DFT results

Calculations on a C atom (in C13H17HfO; bonded to 3 H and O) of the adsorbed product of the step O-H* + Hf(MeCp)2Me(OMe) → O-Hf(MeCp)2(OMe)* + CH4 on (101) surface of α-cristobalite SiO2 with a single-silanol density of 4.9 nm⁻² (coverage 0.61 per nm²) with r²SCAN ΔSCF on r²SCAN+rVV10 geometries (remark: not checked against measurements; the product may have lower forms) yield a core-level C 1s binding-energy shift (relative to C bonded to 3 H and O in gaseous Hf(MeCp)2Me(OMe)) of 0.27 eV, an initial-state part of the C 1s shift (relative to C bonded to 3 H and O in gaseous Hf(MeCp)2Me(OMe)) of 0.89 eV and a final-state (screening) part of the C 1s shift (relative to C bonded to 3 H and O in gaseous Hf(MeCp)2Me(OMe)) of -0.62 eV.
With HSE06 ΔSCF on r²SCAN+rVV10 geometries, we obtain for a C atom (bonded to 3 H and Ga; one of 3 alike) of intact adsorbed GaMe3 on amorphous HfO2 with 6.7 OH per nm² (coverage 0.84 per nm²) (remark: not checked against measurements; one small patch, and a learned potential made the glass) a shift in carbon 1s binding energy from that of carbon bonded to 3 H and Ga in trimethylgallium vapour of -2.10 eV.
Calculations on a C atom (in C2F3O2; bonded to 2 O and C) of reacted CF3COOH (split into C2F3O2 (on Mo) and H (on Mo)) on Mo(110)-(2×1) with 0.5 ML of O in threefold hollow sites (coverage 0.89 per nm²) with PBEsol ΔSCF on r²SCAN+rVV10 geometries (remark: not checked against measurements; other products may be lower) yield a binding-energy shift ΔEB of the C 1s level from that of C bound to 2 O and one C in gaseous CF3COOH after addition of the adsorbate-free surface's work function φ of -3.74 eV.
Calculations on a C atom (bonded to 2 O and C, and to Ru of the surface) of intact adsorbed CF3COOH on clean Ru(0001) surface (coverage 0.99 per nm²) with PBEsol ΔSCF on r²SCAN+rVV10 geometries (remark: not checked against measurements) yield a binding-energy shift ΔEB of the C 1s level from that of C bound to 2 O and one C in gaseous CF3COOH after addition of the adsorbate-free surface's work function φ of -4.70 eV.
With HSE06 ΔSCF on r²SCAN+rVV10 geometries, we obtain for a C atom (in C4H10Al; bonded to 2 H, C and Al; C-C 1.53 Å, C-Al 1.97 Å) of reacted AlEt3 (split into C4H10Al (on O) and C2H5 (on Ga)) on clean surface of InGaZnO4 in the amorphous phase (coverage 0.86 per nm²) (remark: not checked against measurements; one small patch, and a learned potential made the glass; other products may be lower) a binding-energy shift ΔEB of the C 1s level relative to C with 2 H, C and Al as neighbors in gaseous Et3Al of -0.65 eV.
Calculations on the complex formed by carbon at the oxygen position and silicon at the aluminum position in α-aluminium oxide (charge -1, atom: C with 1 Si at 1.72 Å and 3 Al at 1.86 to 1.93 Å, part of the defect) with r²SCAN ΔSCF (remark: such values missed their lab check; less sure, as charge may have moved towards the hole) yield a C 1s binding energy minus that of carbon substituting for aluminum in charge state +1 of -13.05 eV and a final-state component of the C 1s CLS (vs. C_Al with q = +1) of -0.60 eV.
Calculations on a C atom (in C2H5; bonded to 3 H and C) of reacted ZnEt2 (split into C2H5Zn (on Ge) and C2H5 (on Ge)) on clean (100) surface of germanium with p(2×2) ordering of buckled dimers (coverage 0.78 per nm²) with r²SCAN ΔSCF on r²SCAN+rVV10 geometries (remark: not checked against measurements; other products may be lower) yield a core-level C 1s binding-energy shift (relative to C bonded to 3 H and C in gaseous ZnEt2) of -0.90 eV, an initial-state part of the C 1s shift (relative to C bonded to 3 H and C in gaseous ZnEt2) of 0.88 eV and a final-state (screening) part of the C 1s shift (relative to C bonded to 3 H and C in gaseous ZnEt2) of -1.78 eV.
With r²SCAN ΔSCF on r²SCAN+rVV10 geometries, we obtain for a C atom (bonded to O and Co, and to 3 Ir of the surface) of intact adsorbed CoCp(CO)2 on clean Ir(111) surface (coverage 0.98 per nm²) (remark: not checked against measurements; partly dissociated, with a bond stretched by over 18%; at best metastable, as a reacted form is lower) a C 1s BE shift with respect to C bonded to O and Co in CoCp(CO)2 vapor, with the adsorbate-free surface's WF added of -2.20 eV, an initial-state part of the C 1s shift (relative to C bonded to O and Co in gaseous CoCp(CO)2, after adding the adsorbate-free surface's work function) of 1.19 eV and a final-state (screening) part of the C 1s shift (relative to C bonded to O and Co in gaseous CoCp(CO)2, after adding the adsorbate-free surface's work function) of -3.39 eV.
With r²SCAN ΔSCF on r²SCAN+rVV10 geometries, we obtain for a C atom (bonded to 2 H, C and Ga, and to Ru of the surface) of intact adsorbed GaEt3 on bare RuAl (110) substrate (coverage 1.00 per nm²) (remark: not checked against measurements; partly dissociated, with a bond stretched by over 18%; at best metastable, as a reacted form is lower) a core-level C 1s binding-energy shift (relative to C bonded to 2 H, C and Ga in gaseous GaEt3, after adding the adsorbate-free surface's work function) of -1.19 eV, an initial-state part of the C 1s shift (relative to C bonded to 2 H, C and Ga in gaseous GaEt3, after adding the adsorbate-free surface's work function) of 1.32 eV and a final-state (screening) part of the C 1s shift (relative to C bonded to 2 H, C and Ga in gaseous GaEt3, after adding the adsorbate-free surface's work function) of -2.51 eV.
Calculations on a C atom (bonded to H, O and C, and to 2 W of the surface) of intact adsorbed MeCHO on clean W(110) surface (coverage 0.88 per nm²) with PBEsol ΔSCF on r²SCAN+rVV10 geometries (remark: not checked against measurements) yield a core-level C 1s binding-energy shift (relative to C bonded to H, O and C in gaseous MeCHO, after adding the adsorbate-free surface's work function) of -3.26 eV.
With r²SCAN ΔSCF on r²SCAN+rVV10 geometries, we obtain for a C atom (in C6H18HfN3; bonded to 3 H and N; one of 6 alike) of the adsorbed product of the step N-H* + Hf(NMe2)4 → N-Hf(NMe2)3* + HNMe2 on β-Si3N4 (10-10) with surface densities of 4.5 nm⁻² for NH2 and 4.5 nm⁻² for NH (coverage 0.76 per nm²) (remark: not checked against measurements; the product may have lower forms) a C 1s binding energy shift relative to C bonded to 3 H and one N in gas-phase TDMAH of -1.53 eV, an initial-state C 1s binding energy shift (vs. C bound to 3 H and N in gaseous TDMAH) of -0.53 eV and a C 1s final-state shift referenced to C bonded to 3 H and N in gaseous TDMAHf of -1.00 eV.
Calculations on a C atom (in C6H15InN; bonded to 2 H, N and C) of reacted (3-dimethylaminopropyl)dimethylindium (split into C6H15InN (on Cu) and CH3 (on Cu)) on clean Cu(111) surface (coverage 1.14 per nm²) with PBEsol ΔSCF on r²SCAN+rVV10 geometries (remark: not checked against measurements; other products may be lower) yield a core-level C 1s binding-energy shift (relative to C bonded to 2 H, N and C in gaseous InMe2(dmp), after adding the adsorbate-free surface's work function) of -0.84 eV.